Calculations on the reaction C8H17S* → C8H17* + S* at a full inhibitor layer of 1-octanethiol (bound by OctSH → C8H17S* + ½ H2; 5.7 per nm²) on Ru(0001) (clean surface) (surface cell area 1.57 nm²) with transition-state theory on rev-vdW-DF2//r2SCAN+rVV10 (remark: r2SCAN+rVV10 missed its lab check on layers' densities and losses; the products may lie far above their lowest places; with estimated vibrations) yield a log10 of the rate constant of the reverse reaction in s⁻¹ at 250 °C of 10.4.
With rev-vdW-DF2//r2SCAN+rVV10, we obtain for the reaction [C4H9S]* + AlH3(NMe3) → [C4H9S]AlH3* + NMe3 (AlH3(NMe3) = trihydrido(trimethylamine)aluminium) at a full inhibitor layer of butanethiol (bound by BuSH → C4H9S* + ½ H2; 6.1 per nm²) on Cu(111) (clean surface) (surface cell area 1.48 nm²) (remark: not checked against measurements) an energy of the adsorbed products relative to the separated reactants of 1.52 eV and an energy of the separated products relative to the separated reactants of 1.77 eV.
Calculations on the reaction N-H* + Mo(PhEt)2 → N-Mo(PhEt)(PhEt·H)* (Mo(PhEt)2 = bis(ethylbenzene)molybdenum) on amorphous Si3N4 with 4.3 × 10¹⁴ F/cm² and 4.3 × 10¹⁴ NH/cm² (surface cell area 1.16 nm²) with r2SCAN+rVV10 (remark: one patch of a glass that a learned potential made; the slab has a lower form) yield a Bader charge on the reacting N atom in the transition state of -2.10 e, a Bader charge on the reacting H atom in the transition state of 0.26 e, a Bader charge on the reacting Mo atom in the transition state of 1.32 e and a Bader charge on the reacting C atom in the transition state of -0.19 e.
With optB88-vdW//r2SCAN+rVV10, we obtain for Si2H6 adsorbed on amorphous HfO2 with 6.7 OH/nm² (surface cell area 1.19 nm²) (remark: not checked against measurements; one patch of a glass that a learned potential made) an energy change on adsorption of the intact molecule (negative if bound) of -0.68 eV.
With HSE06-D3(BJ)//r2SCAN+rVV10, we obtain for the reaction N-H* + Ru(dmbd)(CO)3 → N-Ru(CO)3(dmbd·H)* (Ru(dmbd)(CO)3 = tricarbonyl(2,3-dimethylbutadiene)ruthenium) on a-Si2N2O with NH2, OH and NH surface densities of 1.7, 3.4 and 3.4 nm⁻² (surface cell area 1.18 nm²) (remark: not checked against measurements; its edge-sharing tetrahedra may be unusually reactive; one patch of a glass that a learned potential made; the slab has a lower form) an energy of the adsorbed products relative to the separated reactants of 0.69 eV.
With rev-vdW-DF2//r2SCAN+rVV10, we obtain for the reaction AlCl3 → AlCl* + Cl* + Cl* at a full inhibitor layer of (dimethylamino)trimethylsilane (bound by SiMe3(NMe2) → SiC5H14N* + ½ H2; 2.0 per nm²), less one molecule per cell, on Mo(110) (clean surface) (surface cell area 1.54 nm²) (remark: not checked against measurements) an energy of the adsorbed products relative to the separated reactants of -3.36 eV.
With transition-state theory on HSE06-D3(BJ)//r2SCAN+rVV10, we obtain for the reaction Si-H* + Mo(PhEt)2 → Si-Mo(PhEt)(PhEt·H)* (Mo(PhEt)2 = bis(ethylbenzene)molybdenum) on (0001) face of 4H-SiC with a single hydrogen atom on every outermost silicon (0.98 nm² surface unit cell, gas-phase pressure of 10 Pa) (remark: r2SCAN+rVV10 missed its lab check on sticking probabilities; a higher saddle may lie on the way; a lower path may exist; a structure isn't fully relaxed; crowded by its periodic images; on the hexagonally stacked one of this polytype's two terraces; other bonds change too; the product can fall back, so it assumes a further step that takes 1 s; with estimated vibrations) a log10(net TOF / s⁻¹) at 150 °C, without competing reactions of -37.0, a log10(net TOF / s⁻¹) at 250 °C, without competing reactions of -32.6, a log10(net TOF / s⁻¹) at 350 °C, without competing reactions of -29.5 and a log10(net TOF / s⁻¹) at 450 °C, without competing reactions of -27.4.
With r2SCAN+rVV10, we obtain for TiI4 adsorbed on a full inhibitor layer of butanethiol (bound by BuSH → C4H9S* + ½ H2; 5.6 per nm²), less one molecule per cell, on bare TiN(100) surface (surface cell area 1.78 nm²) (remark: not checked against measurements; the reference layer relaxed to a lower form) an energy change on adsorption of the intact molecule (negative if bound) of -0.60 eV.
Calculations on bis(ethylcyclopentadienyl)ruthenium adsorbed on a full inhibitor layer of octylphosphonic acid (bound by OctPO3H2 + OH* → PC8H18O3* + H2O; 4.1 per nm²), less one molecule per cell, on amorphous SiO2 with 4.1 OH/nm² (surface cell area 1.45 nm²) with ωB97M-V//r2SCAN+rVV10 (remark: not checked against measurements; one patch of a glass that a learned potential made; the reference layer relaxed to a lower form; the slab has a lower form) yield an energy change on adsorption of the intact molecule (negative if bound) of -0.87 eV.
Calculations on the reaction [C6H5S]* + HfCl4 → Cl* + [C6H5S]HfCl3* at a full inhibitor layer of benzenethiol (bound by PhSH → C6H5S* + ½ H2; 2.0 per nm²), less one molecule per cell, on W(110) (clean surface) (1.48 nm² surface unit cell, gas-phase pressure of 10 Pa) with transition-state theory on r2SCAN+rVV10 (remark: not checked against measurements; a higher saddle may lie on the way; the product can fall back, so it assumes a further step that takes 1 s; with estimated vibrations) yield a log10(net TOF / s⁻¹) at 150 °C, without competing reactions of -9.6, a log10(net TOF / s⁻¹) at 250 °C, without competing reactions of -7.8 and a log10(net TOF / s⁻¹) at 350 °C, without competing reactions of -6.5.
With r2SCAN+rVV10, we obtain for the reaction [C5H7O2]* + Zr(NMe2)4 → NMe2* + [C5H7O2]Zr(NMe2)3* (Zr(NMe2)4 = tetrakis(dimethylamido)zirconium) at a full inhibitor layer of acetylacetone (enol) (bound by Hacac + OH* → C5H7O2* + H2O; 3.0 per nm²) on hydroxylated monoclinic ZrO2 (-111) surface with a bridging OH density of 4.5 nm⁻² (surface cell area 1.33 nm²) (remark: not checked against measurements; a higher saddle may lie on the way; an unconfirmed saddle) a transition-state level, with the zero of energy at the separated reactants of 1.77 eV and an activation barrier relative to the adsorbed state of 2.44 eV.
With transition-state theory on HSE06-D3(BJ)//r2SCAN+rVV10, we obtain for the reaction Si-H* + MoO2Cl2 → Si-Cl* + MoHO2Cl on Si(100)-(2×1):H with one H per dimer atom (1.18 nm² surface unit cell, gas-phase pressure of 10 Pa) (remark: r2SCAN+rVV10 missed its lab check on sticking probabilities; a lower, reacted state exists) a log10(net TOF / s⁻¹) at 150 °C, without competing reactions of -4.9, a log10(net TOF / s⁻¹) at 250 °C, without competing reactions of -4.0, a log10(net TOF / s⁻¹) at 350 °C, without competing reactions of -3.5 and a log10(net TOF / s⁻¹) at 450 °C, without competing reactions of -3.0.
With optB88-vdW//r2SCAN+rVV10, we obtain for the reaction RuCpEt(CO)2 → Ru(C5H5)(CO)2* + Et* (RuCpEt(CO)2 = dicarbonyl(cyclopentadienyl)(ethyl)ruthenium) on Co native oxide surface model: wurtzite CoO(0001), 5.7 OH/nm², all bridging (surface cell area 1.40 nm²) (remark: not checked against measurements; this method nearly closes the oxide's gap) an energy of the adsorbed products relative to the separated reactants of -0.12 eV.
With transition-state theory on optB88-vdW//r2SCAN+rVV10, we obtain for the reaction SiMe3(NMe2) → SiC4H12N* + CH3* (SiMe3(NMe2) = (dimethylamino)trimethylsilane) on clean a-Al2O3 surface (1.11 nm² surface unit cell, gas-phase pressure of 10 Pa) (remark: r2SCAN+rVV10 missed its lab check on sticking probabilities; one patch of a glass that a learned potential made; the product can fall back, so it assumes a further step that takes 1 s) a log10(net TOF / s⁻¹) at 150 °C, without competing reactions of -0.3, a log10(net TOF / s⁻¹) at 250 °C, without competing reactions of 2.0, a log10(net TOF / s⁻¹) at 350 °C, without competing reactions of 3.0 and a log10(net TOF / s⁻¹) at 450 °C, without competing reactions of 1.1.
Calculations on the initial uptake of HfCl4 with no inhibitor on bare Cu(111) versus hydroxylated rutile SnO2(110), with 4.7 terminal OH and 4.7 bridging OH per nm² (p_precursor = 10 Pa) with transition-state theory on optB88-vdW//r2SCAN+rVV10 (no better than guessing on published processes) (remark: r2SCAN+rVV10 missed its lab check on sticking probabilities; first steps on ideal surfaces, not a film's selectivity; the limits are for a further step that takes 1 s or no time; this approach missed its lab check on selectivity; uptake on SnO2 may be too high) yield a lower limit of log10 of the uptake-rate ratio Cu(111)/SnO2 at 150 °C of -8.1, a lower limit of log10 of the uptake-rate ratio Cu(111)/SnO2 at 250 °C of -9.6, a lower limit of log10 of the uptake-rate ratio Cu(111)/SnO2 at 350 °C of -10.6, an upper bound of log_10(r_Cu(111)/r_SnO2), r = uptake rate, at 150 °C of 0.0, an upper bound of log_10(r_Cu(111)/r_SnO2), r = uptake rate, at 250 °C of 0.0 and an upper bound of log_10(r_Cu(111)/r_SnO2), r = uptake rate, at 350 °C of 0.0.
Calculations on the initial uptake of dicobalt hexacarbonyl tert-butylacetylene with no inhibitor on clean Co(0001) compared with amorphous SiO2 with an OH density of 4.1 nm⁻² (p_precursor = 10 Pa) with transition-state theory on r2SCAN+rVV10 (no better than guessing on published processes) (remark: this method missed its lab check on sticking probabilities; first steps on ideal surfaces, not a film's selectivity; one patch of a glass that a learned potential made; the limits are for a further step that takes 1 s or no time; the slab has a lower form; this approach missed its lab check on selectivity; uptake on Co(0001) may be too high; uptake on SiO2 is rough) yield a lower limit of log10 of the uptake-rate ratio Co(0001)/SiO2 at 150 °C of 12.2 and an upper bound of log_10(r_Co(0001)/r_SiO2), r = uptake rate, at 150 °C of 13.6.